Simulation summary

* Ba2Li2STeF2 [P4mm]: PET-MAD-S 1.6 (machine-learned potential) C44 30.71 GPa, ν_H 0.237, polycrystalline longitudinal sound velocity 4.129 km/s, speed of sound (shear waves, polycrystal) 2.424 km/s, Debye temperature from elastic wave velocities 284.3 K